First-principles data

Al₂Ca (Fd3̄m), vacancy-mediated Ca self-diffusion jump, 3.46 Å jump with fractional vector 0.25, 0.25, 0.25 | PBEsol + a wind-force scattering model (remark: the same calculation in r2SCAN missed its lab check) | electron-wind coefficient K, the wind's effective charge times the resistivity (negative if pushed along the electron flow) (current along the jump) -52 μΩ cm
amorphous indium zinc oxide with an atomic In:Zn ratio of 1:5, Zn atom (bonded to 4 O; 2.39 Å from the defect) at interstitial H (charge -1; as a hydroxyl; nearest metals In at 2.3 Å, Zn at 2.4 Å, Zn at 2.5 Å, Zn at 2.5 Å and Zn at 2.6 Å) | LAK on r2SCAN geometries (remark: such values missed their lab check; a learned potential made the glass; metals trap two of the electrons, and in HSE06 such forms are almost never as stable as charge +1) | quadrupole coupling C_Q of ⁶⁷Zn -17.2 MHz
gas-phase dissociative ionization e⁻ + Hf(OMe)3 → Hf(OMe)2 + OCH3⁺ (rearranged) + 2 e⁻ | CCSD(T)//ωB97X-D3(BJ) (remark: not checked against measurements) | thermochemical threshold energy at 0 K 11.95 eV
atomic oxygen on Pd(111), 1.7 O atoms/nm², most stable site | rev-vdW-DF2 | vibrational frequency of O in the fixed host (lowest of three modes) 367 cm⁻¹ | vibrational frequency of O in the fixed host (middle of three modes) 370 cm⁻¹ | vibrational frequency of O in the fixed host (highest of three modes) 427 cm⁻¹
free-standing Hf₀.₅Zr₀.₅O₂ slab (parent phase: polar orthorhombic Pca21, orientation: (111), cation layers: 5), polar axis c, Hf and Zr in alternate planes, at -1.5% biaxial strain, with 1 × (OH⁻ added on the positive face and H⁺ added on the negative face) per 44 Å² cell | r2SCAN+rVV10 (remark: not checked against measurements) | in-plane stress along the cell's 7.04 Å edge (of the equally strained bulk crystal, positive if tensile) -5.99 GPa | in-plane stress perpendicular to the cell's 7.04 Å edge (of the equally strained bulk crystal, positive if tensile) -6.85 GPa | in-plane shear stress magnitude along the cell's 7.04 Å edge (of the equally strained bulk crystal) 0.53 GPa | surface stress along the cell's 7.04 Å edge (positive if tensile) 5.57 N/m | surface stress perpendicular to the cell's 7.04 Å edge (positive if tensile) 3.01 N/m | magnitude of the shear surface stress along the cell's 7.04 Å edge 0.15 N/m
the reaction IrH(CO)4* + O* → IrH(CO)3* + CO2* on Ir(111) | harmonic transition-state theory on optB88-vdW//rev-vdW-DF2 (remark: the same calculation in rev-vdW-DF2 missed its lab check on barriers; only an estimate, as no saddle converged; a reactant or product has no intact minimum) | log10 of the backward rate constant in s⁻¹ (300 °C, per site at unit coverages) 5.7
4H-carborundum (P6₃mc), interstitial C paired with interstitial H, 4H polytype, charge 0, spin 1/2, about Cs symmetry, nucleus: C with 1 H at 1.09 Å, 1 C at 1.40 Å and 2 Si at 1.81 Å, part of the defect, 1.4 Å from the atom with the most spin | DD-PBE0 on HSE06 geometries | isotropic ¹³C hyperfine coupling a -9.83 MHz | axial ¹³C hyperfine coupling b (A∥ = a + 2b) 8.77 MHz | net spin on the atom (in its Voronoi cell) 0.065 electrons
wurtzite GaN containing 16.7 at.% indium relative to total cations, (0001) film at +1% biaxial strain, one quasi-random Ga40In8N48 cell, single domain | LDA (remark: not checked against measurements) | elastic constant C11 319 GPa | elastic constant C12 119 GPa | elastic constant C13 97 GPa | elastic constant C33 348 GPa | elastic constant C44 87 GPa
reaction Ti(N(CH3)2)2Cl2* → Ti(N(CH3)2)2Cl* + Cl* on Al-terminated γ-TiAl(110) | harmonic transition-state theory on optB88-vdW//rev-vdW-DF2 (remark: the same calculation in rev-vdW-DF2 missed its lab check on barriers) | log10 of the forward rate constant in s⁻¹ (200 °C) 7.4 | log10 of the forward rate constant in s⁻¹ (300 °C) 8.5 | log10 of the forward rate constant in s⁻¹ (400 °C) 9.2 | log10 of the backward rate constant in s⁻¹ (300 °C, per site at unit coverages) 8.6 | log10 of the reaction probability per collision from the gas (300 °C) 0.0
fluorinated β-Ga2O3(010), with 11.6 F per nm², reaction Ga(OH)* + F* + H2O(g) → Ga(OH)2* + HF(g) at a top Ga atom (originally bonded to 3 F and 2 O), 1.37 nm² cell | r2SCAN+rVV10 (remark: not checked against measurements; the surface is metastable, as it has a lower form) | reaction energy of the ligand's uptake -0.04 eV
alpha-cristobalite SiO₂ (101) surface carrying 4.9 × 10¹⁴ single silanols/cm², band of the Si-O stretch of OH bonded to Si (mixed with the bend of OH bonded to Si; motion of the slab's own bonds; 4 modes per cell) at the reacting site before the step O-H* + Ru(EtCp)(dmpd) → O-Ru(EtCp)* + Hdmpd (dmpd = 2,4-dimethylpentadienyl), 1.6 nm² cell | r2SCAN+rVV10 (remark: not checked against measurements) | infrared intensity (per cell, field normal to the surface) 370 km/mol
amorphous InGaZnO4, O atom (bonded to 2 Ga and 1 Zn; 3.30 Å from the defect) at interstitial H (charge +1; as a hydroxyl; nearest metals Zn at 2.2 Å, Zn at 2.4 Å, In at 2.5 Å, Ga at 2.7 Å and Ga at 2.8 Å) | HSE06 on r2SCAN geometries (remark: such values missed their lab check; a learned potential made the glass) | quadrupole coupling C_Q of ¹⁷O 6.39 MHz
gas-phase reaction VO(OiPr)3 + H2O → VO(OH)(OiPr)2 + iPrOH | r2SCAN-D4//PBE0-D3(BJ) (remark: not checked against measurements; the barrier from the reactants' complex may be much higher) | activation enthalpy at 298 K (one step, from separated reactants) 34.4 kJ/mol
SiHOCH(CH₂N(CH₃)₂)(CH₃)* + H* formation from SiH₂OCH(CH₂N(CH₃)₂)(CH₃)* on a (111)-oriented Cu surface | r2SCAN+rVV10//rev-vdW-DF2 (remark: not checked against measurements) | reaction energy (each species adsorbed separately) -0.10 eV
columbium (Im3̄m), in shear on (110) along [1-11], other stresses relaxed | r²SCAN | strain energy (at 1.4% shear strain) 0.2 meV/atom
glassy Si₃N₄, reaction Si-N + NH3 → Si-NH2 + H-N of one molecule with one Si-N bond, at one 1.8 Å bond picked for a low transition state, with the attacked Si bonded to 4 N, and the leaving N to 3 Si at angles of 114° and 115° to the bond | r2SCAN+rVV10 (remark: barely checked against measurements; a learned potential made the glass; other bonds change too; probably about 0.2 eV too low, to judge by coupled cluster on molecules; includes the molecule's move from another atom, where it may react more easily; the attacked bond doesn't fully break) | activation barrier (from the molecule's lowest state beside the bond) 1.65 eV